Computed values

## antiparallel bilayer of boron phosphide on MoS2 in AbA Cb stacking, site order bottom to top, uppercase = anion, coherently strained layers
HSE06-D3(BJ) on r²SCAN+rVV10 geometries results
remark: not checked against measurements
electrostatic potential step (vacuum above minus below): 227.5 mV

## t-phase ZrO2 (space group P42/nmc), epitaxial constraint: polar phase (011), biaxial strain +1%, orientation chosen by lowest energy for this phase
r²SCAN+rVV10 results
density: 5.958 g/cm³
effective polar phonon frequency: 165 cm-1

## otherwise uncovered (2×1) Si(001) with SB steps in the rebonded configuration, reaction Br* + H* → HBr(g) (recombinative desorption) at two neighbouring rebonded atoms at a step's foot (Si-Br and Si-H), surface supercell of 4.73 nm²
RPBE//r²SCAN+rVV10 results
remark: not checked against measurements; a structure isn't fully relaxed; other bonds change too; the steps were kept buckled, though a level form with spins is lower in some methods
reaction energy (to the separated products): 2.57 eV

## atomic Ru adsorbed on Ru(0001) precovered with 15.7 Si per nm², 1.02 nm² cell
rev-vdW-DF2 results
remark: the layer is metastable
net Bader charge on the adsorbate: -1.00 e
work function change on adsorption: -0.49 eV
highest harmonic wavenumber of the adsorbate: 200 cm-1

## zinc-blende GeSi [F-43m, #216], Ni_Si defect, ordered cell, neutral defect density 1e20 cm⁻³
r²SCAN + T-matrix and Boltzmann transport results
remark: this method missed its lab check; rough, as its electronic state depends on the k-points; the real, disordered material conducts heat much less well
lattice thermal conductivity at 200 K: 26.0 W/(m K)
lattice thermal conductivity at 400 K: 19.4 W/(m K)
lattice thermal conductivity at 600 K: 16.2 W/(m K)

## initially bare TiN(100), then modified (N replaced by 3 F: 5.6 per nm²), recoil ejection of F from the surface, PKA: F with 1 F–Ti bond to the surface, depth from topmost atom: 0.02 Å, E_PKA = 8.328 eV, direction: outward normal, cell: 0.71 nm², temperature: 0 K, one trajectory
r²SCAN molecular dynamics results
remark: the fragment may still share charge with the slab where its flight was stopped
greatest force pulling the F back: 2.86 eV/Å
rise of the F at the greatest force: 1.25 Å
angle of its flight from the normal (as the F comes clear): 33 degrees
kinetic energy of its lateral motion (as the F comes clear): 0.76 eV
kinetic energy of the slab (as the F comes clear): 0.37 eV
largest displacement in the slab (as the F comes clear): 0.49 Å

## the gas-phase reaction Cu(OAc)2 → Cu(OAc) + OAc
a collision-limit estimate on ωB97M(2)//PBE0-D3(BJ) results
remark: not checked against measurements
log10 of an upper bound on the high-pressure rate constant in s⁻¹ (200 °C): -17.4
log10 of an upper bound on the high-pressure rate constant in s⁻¹ (300 °C): -10.8
log10 of an upper bound on the high-pressure rate constant in s⁻¹ (400 °C): -6.3

## hydrolytic cleavage of the Si–N bond in water, aided by H3PO4, at a SiF-NH vertex of the otherwise H-capped Si4(NH)6 cage used to model silicon nitride, associative attack at 1 molar etchant, with 3 more water molecules included explicitly
r²SCAN-D4/SMD//B3LYP-D4 results
remark: this method missed its lab check; ωB97M-V's Si-N barriers are far below those from measured etch rates
Gibbs energy barrier at 25 °C (largest rise from the reactants or any minimum reached first): 21.8 kJ/mol
log10 of the Eyring rate per bond in s⁻¹ (25 °C, 1 mol/L of etchant): 9.0

## extra H atom at an interstitial site near the amorphous HfO2/amorphous SiO2 interface, site in a-HfO2 at 4.0 Å from interface no. 2, bound to 1 O in the +1 state and to 3 Hf in the -1 state
HSE06 results
remark: one site in one model; its depth differs with its charge; this method missed its lab check
transition level above valence band of amorphous HfO2 (+1/-1): 4.01 eV
transition level below conduction band of amorphous HfO2 (+1/-1): 1.54 eV
transition level above valence band of amorphous SiO2 (+1/-1): 4.54 eV
transition level below conduction band of amorphous SiO2 (+1/-1): 2.93 eV

## 4H-silicon carbide [P6_3mc, #186], W_C defect, site 2b, first coordination shell 4 × Si, average site–Si distance 1.88 Å
HSE06 results
distance from the W atom to its nearest neighbour, C (charge +3): 2.16 Å
displacement of the W atom from the lattice site (charge +3): 1.60 Å
distance from the W atom to its nearest neighbour, C (charge +2): 2.21 Å
displacement of the W atom from the lattice site (charge +2): 1.54 Å
distance from the W atom to its nearest neighbour, Si (charge +1): 2.22 Å
displacement of the W atom from the lattice site (charge +1): 1.10 Å

## monoclinic arsenic(III) telluride, Li_i defect, μi = μi(pure element) for every species
rev-vdW-DF2 with HSE06 band edges results
remark: a lower state may be missing; not checked against measurements
formation energy with Fermi level in mid gap: -1.14 eV
most stable charge with Fermi level in mid gap: 1 e

## SiN(C(CH3)(NCH3))(CH3)(ads) on Ni2Si(100) with Ni surface termination (δ phase, axis convention b < a < c)
rev-vdW-DF2 results
remark: the surface itself rearranges
shortest bond from adsorbate N to surface Ni: 1.94 Å
shortest bond from adsorbate Si to surface Ni: 2.30 Å
shortest bond from adsorbate Si to surface Si: 2.40 Å
longest C-N bond length within the adsorbate: 1.46 Å
C-C bond length within the adsorbate: 1.50 Å
N-Si bond length within the adsorbate: 1.79 Å

## hydrogen interstitial (H_i) in amorphous Ga-Zn oxide with Ga:Zn = 1:1
HSE06 results
remark: a learned potential made the glass; not checked against measurements
standard deviation over sites of the lowest single-hop barrier (charge +1, the proton moves to another O): 0.29 eV

## SiCl4 adsorbed on GaN(0001), with H on three in four of the top Ga atoms, not dissociated, surface concentration 0.95E14 cm-2
r²SCAN+rVV10 results
remark: the slab has an unscreened polarization field; at best metastable, as a reacted form is lower in r2SCAN+rVV10; a bond of the surface opens
shortest bond from adsorbate Cl to surface Ga: 2.70 Å
largest change in Si-Cl bond length on adsorption: 0.030 Å

## first transition state in the aqueous cleavage of the B-O bond of B(OH)2-OSi(OH)3 (a cluster model of borosilicate glass) by F⁻ with NH4⁺, 3 further explicit waters, etchant at 1 mol/L, its parts already together, associative path; at this point: B-F forms
B3LYP-D4/C-PCM results
B-O distance (bond to the leaving group): 1.396 Å
magnitude of the imaginary frequency: 209 cm-1
B-F distance (forming bond): 2.065 Å
angle between the forming bond and the bond to the leaving group: 97 degrees

## In-Zn-O in the amorphous phase (In:Zn at. ratio 1:1), 12 non-hydroxyl O atoms (those within 4 Å of the defect) at interstitial H (charge -1; as a hydroxyl; nearest metals Zn at 2.0 Å, In at 2.4 Å, In at 2.7 Å, In at 2.7 Å and In at 3.0 Å)
r2SCAN results
remark: not checked against measurements; a learned potential made the glass; metals trap two of the electrons, and in HSE06 such forms are almost never as stable as charge +1; without the cell's charged background, about 0.2 eV higher per unit of positive charge
mean initial-state O 1s binding-energy shift (relative to the same atoms without the defect): -0.07 eV

## gas-phase reaction ScCl2(OiPr) → ScCl2 + OiPr
ωB97M-V//PBE0-D3(BJ) results
remark: not checked against measurements; unsure, as CCSD(T) disagrees
bond dissociation enthalpy at 298 K: 485.6 kJ/mol
Gibbs energy of reaction at 298 K and 1 bar: 438 kJ/mol
Gibbs energy of reaction at 500 K and 1 bar: 403 kJ/mol
Gibbs energy of reaction at 700 K and 1 bar: 368 kJ/mol

## ScF3(100) (5-fold-coordinated site), top Sc atom (originally bonded to 5 F) carrying 1 TMEDA (TMEDA = tetramethylethylenediamine), cell area 1.62 nm²
r²SCAN+rVV10 results
Bader charge of the Sc atom: 2.25 e
total Bader charge of the ligands: 0.20 e
outward displacement of the Sc atom: 0.15 Å
length of the Sc atom's shortest bond to the surface: 2.00 Å
number of the Sc atom's remaining bonds to the surface: 5

## clean Si(001)-2×1, with its top two layers of Ge, neutral Sn atom on Si's site, 2.36 nm² cell
RPBE//r²SCAN+rVV10 results
remark: r2SCAN+rVV10 missed its lab check
segregation energy from the ninth atomic layer to the third atomic layer (between the dimer rows) (negative if favourable): -0.33 eV
segregation energy from the ninth atomic layer to the fourth atomic layer (between the dimer rows) (negative if favourable): -0.17 eV
segregation energy from the ninth atomic layer to the fourth atomic layer (under a dimer row) (negative if favourable): -0.03 eV
segregation energy from the ninth atomic layer to the sixth atomic layer (negative if favourable): -0.04 eV

## gas-phase dissociation RuMeF3 → RuF3 + CH3
ωB97M-V//ωB97X-D3(BJ) results
remark: not checked against measurements; a ground state's spin is unsure
bond dissociation energy at 0 K: 2.02 eV

## a single Cu adatom on Ti(0001)
PBEsol results
remark: the program warned about an electronic state
distance to the nearest Ti atom (at the easiest hop's saddle): 2.50 Å
height above the clean surface's outermost atom (at the easiest hop's saddle): 1.82 Å
magnitude of its Hirshfeld spin moment (at the easiest hop's saddle): 0.02 μB

## gaseous IrF(NH2), name: amidofluoroiridium
PBE0-D3(BJ)//ωB97X-D3(BJ) results
remark: a ground state's spin is unsure
electronic energy of the quartet relative to the doublet: 0.12 eV

## pristine C54-TiSi2(001), RuO4 adsorbed, A = 1.57 nm², P = 10 Pa
transition-state theory on rev-vdW-DF2//r²SCAN+rVV10 results
remark: not checked against measurements; includes a rearrangement of the surface; the adsorbed molecule has a nearly broken bond; the slab has a lower form
log10 of the equilibrium fractional coverage by the intact molecule, ignoring reactions (250 °C): 0.0

## monoclinic hafnium dioxide [P2_1/c, #14], As_O defect, 3-fold Hf-coordinated O site, mean distance 2.08 Å, total magnetic moment 0 μB for q = +3 and 1 μB for q = +2, metastable configuration for q = +3
HISS + one-dimensional multiphonon theory with HSE06 coupling results
remark: it has rearranged away from the named sites; one charge is never the lowest (negative U); other routes probably dominate; depends on where the coupling is taken; such values missed their lab check badly, and real capture can be far faster
direct multiphonon capture cross-section at 300 K (electron capture at charge +3): 9.3e-20 cm²